## Sr$_2$SnS$_5$ (No. 18)
r2SCAN shifted to the HSE06 gap results
calculated energy difference ΔE (absorption onset minus band gap): 0.43 eV
threshold energy for direct absorption of 10 per micrometer: 2.98 eV
direct absorption coefficient at 589 nm: 0.051 per μm
theoretical maximum power conversion efficiency of a 0.5 μm thick solar cell from direct absorption: 12.7 %

## Mo$_2$Ni$_6$P$_3$ (No. 59)
r2SCAN results
bare intraband plasma frequency ħω_p: 2.03 eV
minimum unscreened plasma energy over polarizations: 1.86 eV
energy of the lowest plasmon mode: 23.12 eV
α$_s$ (opaque sample): 42 %
visible transmittance T$_{vis}$ at a film thickness of 10 nm: 22 %
hyperbolic spectral bandwidth Δ(ħω): 0.00 eV

## WCr$_4$Ru (No. 216)
r2SCAN results
nearest-neighbour spacing d(Cr–Cr): 2.33 Å
W–Cr nearest-neighbor distance: 2.77 Å
Cr–Ru nearest-neighbor distance: 2.78 Å

## C6H18HgMnN4Sb2Se5 (P-1)
r2SCAN+rVV10 results
magnitude of the Mn spin magnetic moment with spin-orbit coupling: 4.10 Bohr magnetons

## Fe2Co3Si (Cmmm)
r2SCAN results
bare intraband plasma frequency ħω_p: 5.27 eV
energy of the lowest plasmon mode: 18.13 eV
α$_s$ (opaque sample): 43 %
visible transmittance T$_{vis}$ at a film thickness of 10 nm: 22 %
hyperbolic spectral bandwidth Δ(ħω): 0.00 eV
⟨ε$_2$^inter⟩ (800–2500 nm): 24

## ZrS3 (Cmcm)
r2SCAN+rVV10 shifted to the HSE06 gap results
calculated energy difference ΔE (absorption onset minus band gap): 0.57 eV
threshold energy for direct absorption of 10 per micrometer: 2.66 eV
direct absorption coefficient at 589 nm: 0.36 per μm
theoretical maximum power conversion efficiency of a 0.5 μm thick solar cell from direct absorption: 14.5 %

## KSb$_4$F$_{13}$ (No. 82)
r2SCAN results
shear modulus of elasticity: 11.3 GPa
E-modulus: 29.1 GPa
Poisson's ratio (μ): 0.28
density: 4.42 g/cm^3
B: 22.1 GPa
universal anisotropy index A^U: 0.36
observed: density 4.32 g/cm³ (measured density)

## Ca$_3$PbTi$_4$O$_{12}$ (No. 6)
r2SCAN results
m$_h$* (7° from c*): 0.90 m0
effective mass of holes at 7° to the a-axis: 3.7 m0
b-axis hole mass m$_h$,b: 7.1 m0

## DyPd2Si2 (I4/mmm)
r2SCAN results
bare intraband plasma frequency ħω_p: 5.60 eV
minimum unscreened plasma energy over polarizations: 4.78 eV
LSPR quality factor −ε′/ε″ (λ = 633 nm): 0.47
α$_s$ (opaque sample): 39 %
visible transmittance T$_{vis}$ at a film thickness of 10 nm: 43 %
⟨ε$_2$^inter⟩ (800–2500 nm): 27

## Rb$_2$NaTi$_3$F$_{12}$ (No. 11)
r2SCAN+U results
mean atomic volume: 15.6 Å³/atom

## Hf$_5$Rh$_4$Pd (No. 123)
r2SCAN results
DOS at E$_F$ with SOC: 0.71 per eV per atom

## La$_2$Mo$_2$O$_7$ (No. 58)
r2SCAN+U results
electron band mass: 1.40 m0

## C$_9$H$_{20}$Cl$_2$O$_4$Ti (No. 2)
r2SCAN+rVV10 results
number of electrons in occupied 3d states per Ti atom: 2.1
occupied Ti 3d band center relative to the valence band maximum: -2.83 eV
number of electrons in occupied 1s states per H atom: 0.7
occupied H 1s band center relative to the valence band maximum: -4.62 eV
number of electrons in occupied 2p states per C atom: 3.0
occupied C 2p band center relative to the valence band maximum: -4.23 eV

## LaNiGa$_2$Al$_4$ (No. 123)
r2SCAN results
⟨ε$_2$^inter⟩ (800–2500 nm): 32

## aluminum (Al)
r2SCAN results
density of states at the Fermi level: 0.37 per eV per atom

## Li$_2$SiTe$_3$ (No. 36)
r2SCAN+rVV10 results
formation energy per atom: -0.61 eV/atom

## LaRhZn11 (C2/m)
r2SCAN results
imaginary part of the dielectric constant due to interband transitions at 0.5 eV: 128
imaginary part of the dielectric constant due to interband transitions at 0.75 eV: 73
imaginary part of the dielectric constant due to interband transitions at 1 eV: 48
imaginary part of the dielectric constant due to interband transitions at 1.25 eV: 39
imaginary part of the dielectric constant due to interband transitions at 1.5 eV: 29
imaginary part of the dielectric constant due to interband transitions at 2 eV: 23

## La$_2$CF (No. 160)
r2SCAN results
formation energy per atom: -1.61 eV/atom

## Tl2PbIn2Br6 (C2/m)
r2SCAN+rVV10 results
calculated smallest direct gap: 2.09 eV
calculated band gap in the presence of spin-orbit coupling: 1.88 eV

## CsRbNaP (No. 164)
r2SCAN+rVV10 results
principal EFG component V$_{zz}$ at the P site: 0.188 ×10²¹ V/m²
asymmetry parameter of the electric field gradient at P: 0.00

## Ti$_2$Co$_2$CuAl$_5$ (No. 127)
r2SCAN results
real permittivity ε′ at 633 nm: -3.4
imaginary part of the dielectric function at 633 nm: 23

## PdInGa$_3$ (No. 11)
r2SCAN results
mean atoms-in-molecules (AIM) basin volume for Pd: 19.2 Å3
mean atoms-in-molecules (AIM) basin volume for In: 21.9 Å3
mean atoms-in-molecules (AIM) basin volume for Ga: 16.8 Å3

## Ti$_2$CuZn$_5$ (No. 139)
r2SCAN results
elastic modulus c$_{11}$: 180 GPa
elastic modulus c$_{12}$: 65.4 GPa
elastic modulus c$_{13}$: 101 GPa
elastic modulus c$_{33}$: 150 GPa
elastic modulus c$_{44}$: 102 GPa
elastic modulus c$_{66}$: 55.7 GPa

## Ba$_2$Lu$_2$O$_5$ (No. 46)
r2SCAN results
shear modulus of elasticity: 47.4 GPa
E-modulus: 122 GPa
Poisson's ratio (μ): 0.29
density: 7.31 g/cm^3
B: 97.8 GPa
universal anisotropy index A^U: 0.07